DFT results

r2SCAN, harmonic predicts that WNiB2 (space group #62) (element: Ni) has a root-mean-square displacement of Ni along one axis at 298 K by r2SCAN of 0.055 Å.